Computed values

* elementary step *NiF → *Ni + *F on the Si-terminated (111) surface of NiSi$_2$: r²SCAN+rVV10//rev-vdW-DF2 (remark: the same calculation in rev-vdW-DF2 missed its lab check; the saddle is mainly another motion than the bond's breaking) barrier height from the adsorbed reactant to the transition state 0.01 eV
* Al (space group Fm$\bar{3}$m, cubic), cleavage along a (111) plane doped with Ga at Al sites, Ga areal density 3.63 nm⁻², i.e. 1 per 4 in-plane primitive cells, uncharged cell, interlayer spacing 2.30 Å at the cut: r2SCAN meta-GGA (remark: this method missed its lab check) segregation energy per Ga atom from the bulk to the relaxed fracture surface (negative for an embrittler) -0.26 eV, change in relaxed work of separation ΔW$_{sep}$/W$_{sep}$,0 relative to the pure crystal -8.1 %
* the (30-35)[1-210] symmetric tilt grain boundary in hcp Ru: r2SCAN meta-GGA shortest Ru–Ru interatomic distance 2.37 Å
* a-InGaZnO (In:Ga:Zn = 1:1:2), O atom (bonded to 1 In, 1 Ga and 1 Zn; 3.35 Å from the defect) at an O vacancy holding two H (charge +2; as one H on metal and a hydroxyl; the missing O was bonded to 1 In and 3 Zn; nearest metals Zn at 2.0 Å, Zn at 2.0 Å, In at 2.1 Å, Zn at 2.4 Å and Zn at 3.6 Å): LAK on r²SCAN geometries (remark: such values missed their lab check; a learned potential made the glass) ¹⁷O C_Q 5.13 MHz
* wurtzite AlN with Zn on 4.17% of the cation sites and Zr on 4.17% of the cation sites, stress-free, one quasi-random Al44Zn2Zr2N48 cell: HSE06 hybrid DFT (remark: the same calculation in r2SCAN+rVV10 missed its lab check) kt2 (electromechanical coupling) 8.4 %
* P(OEt)3 adsorbed on hydroxylated α-Al2O3(0001), with 15.3 bridging OH per nm², coverage 0.73 × 10¹⁴ cm⁻², molecular state: r²SCAN+rVV10 min. d(H···O), H-bond with surface O-H as the donor 1.89 Å, largest adsorption-induced change in P-O bond length 0.022 Å, largest adsorption-induced change in C-O bond length 0.015 Å
* rupture of the Si–N linkage of Si(NH$_2$)$_2$(OH)–N(SiH$_3$)$_2$ (a molecular model of silicon nitride) by HF and H$_3$O⁺ acting together in water, with 3 extra water molecules treated explicitly, 1 mol L⁻¹ preassembled etchant, via an associative pathway: PBE0-D3(BJ)/SMD//B3LYP-D4 (remark: this method missed its lab check; probably overstates the barrier, as another protonated group would leave first; ωB97M-V's Si-N barriers are far below those from measured etch rates) maximum Gibbs energy rise from the reactants or any minimum to a later transition state at 25 °C 38.6 kJ mol⁻¹, common logarithm of the transition-state theory (TST) rate per bond per second with 1 molar pre-associated etchant at 25 °C 6.0
* a shorted capacitor of polar (Pca21) Hf0.5Zr0.5O2 (001) between Mo(110) electrodes, 8 cation planes thick, ordered alloy, bcc Mo strained to fit the film, abrupt single-domain model, polarization counted from cubic fluorite, polarized from bottom to top, with one O vacancy in the outermost layer at the top interface, one per 79 Å², neutral cell, planes counted from the interface that the polarization points away from: r²SCAN+rVV10 (remark: not checked against measurements) defect-induced band shift in cation layer 7 with respect to the Fermi level 0.06 eV, defect-induced band shift in cation layer 8 with respect to the Fermi level 0.09 eV
* a-Si$_3$N$_4$ with an areal density of 4.3 per nm² for NH$_2$ and 4.3 per nm² for NH, reaction N-H* + HfCl4 → N-HfCl3* + HCl at a full inhibitor layer of acetic acid (bound by AcOH + NH2* → C2H3O2* + NH3; 4.3 per nm²), less one molecule per cell,, lateral cell area: 1.16 nm²: optB88-vdW//r²SCAN+rVV10 (remark: not checked against measurements; its edge-sharing tetrahedra may be unusually reactive; one patch of a glass that a learned potential made; the slab has a lower form) apparent barrier (transition state vs. separated reactants) -0.52 eV, transition-state energy relative to the adsorbed state 1.53 eV, increase in TS energy caused by the inhibitor, relative to the uninhibited surface, each at its best site 0.70 eV, reaction energy to the adsorbed products, relative to the separated reactants -0.69 eV, reaction energy from the separated reactants to the separated products -0.61 eV
* Cl on the Mo site at the (114)[1$\bar{1}$0] symmetric tilt grain boundary in C11b MoSi$_2$, solute swapped for a Mo atom 1.9 Å from the plane of the boundary, one per 0.81 nm² of boundary area: r2SCAN meta-GGA (remark: not checked against measurements) energy change on moving the solute from a substitutional site in bulk MoSi$_2$ to the segregation site -1.56 eV
* amorphous InGaO_x (In/Ga = 1/5), Ga atom (bonded to 5 O; 2.83 Å from the defect) at interstitial H (charge -1; as H on metal; nearest metals Ga at 1.5 Å, Ga at 2.8 Å, Ga at 3.1 Å, Ga at 3.3 Å and In at 3.4 Å): r2SCAN meta-GGA (remark: not checked against measurements; a learned potential made the glass; usually not the lowest form at this charge; without the cell's charged background, about 0.2 eV higher per unit of positive charge; with the core hole its sign may differ) Ga 1s binding energy shift in the initial-state approximation, relative to the Ga mean in the pristine film -0.04 eV, initial-state Ga 1s core-level binding energy shift relative to the same atom in the defect-free structure 0.01 eV
* H-terminated Si$_{0.5}$Ge$_{0.5}$(100)-(2×1) with one H per dimer atom, reaction Si-H* + HfCl4 → Si-HfCl3* + HCl (ligand exchange on a hydrogen-ended surface), 1.22 nm² slab cell: transition-state theory on rev-vdW-DF2//r²SCAN+rVV10 (remark: not checked against measurements; one random arrangement of the alloy; the products lie above the transition state) log10 of the rate in s⁻¹ per unoccupied site for gas-phase reactant at 1 Torr crossing the barrier at 100 °C -14.5, log10 of the rate in s⁻¹ per unoccupied site for gas-phase reactant at 1 Torr crossing the barrier at 200 °C -11.1, log10 of the rate in s⁻¹ per unoccupied site for gas-phase reactant at 1 Torr crossing the barrier at 300 °C -8.8, log10 of the rate in s⁻¹ per unoccupied site for gas-phase reactant at 1 Torr crossing the barrier at 400 °C -7.1, log₁₀ of the first-order rate constant for reaction from the adsorbed state, in s⁻¹, at 100 °C -7.9, log₁₀ of the first-order rate constant for reaction from the adsorbed state, in s⁻¹, at 200 °C -3.4